When a freestanding Hf0.5Zr0.5O2 membrane with (111) faces and 2 cation layers, derived from the centrosymmetric Pbcn polymorph (indexed on a 4.9 × 5.7 × 5.2 Å cell, Hf and Zr in alternate planes, bare) is calculated with r2SCAN+rVV10 (remark: not checked against measurements; it may have no barrier to the lower form; only metastable; the k-mesh can miss a band edge), the E_vac − E_CBM(bulk) at the surface with the higher vacuum level is 2.39 eV and the bulk-based EA of the surface with the lower E_vac is 2.17 eV.
When a free-standing HfO2 slab (parent phase: antipolar orthorhombic Pbca, orientation: (211), cation layers: 5) (indexed on a 10.0 × 5.2 × 5.0 Å cell, with 4 × (O replaced by 2 F) on each face per 89 Å² cell) is calculated with one-shot HSE06 on r2SCAN+rVV10 orbitals and geometries (remark: not checked against measurements; the k-mesh can miss a band edge), the E_vac − E_CBM(bulk) averaged over both faces is 3.02 eV.